Computed values

| Formula | Symmetry | System | Functional | Remark | Result | lab value |
|---|---|---|---|---|---|---|
| A15 V3Ge | Pm-3n | - | LAK | doubtful: it includes the strain energy of another functional's geometry | ΔHf -0.32 eV/atom | formation enthalpy = -141.2 kJ/mol (cubic, 298 K) |
| purple plague (AuAl2) | Fm-3m | at 2.5 GPa | r2SCAN | - | room-temperature resistivity 5.7 μΩ·cm | AuAl2 (face-centred cubic, Fm-3m) at ambient pressure: resistivity = 7.9 μΩ cm |